Computed values

1. enargite-type Cu3PSe4, Pt atom occupying a Cu lattice site (site 2 of 2), 1 of 12 replaced: PBEsol energy of substitution 1.01 eV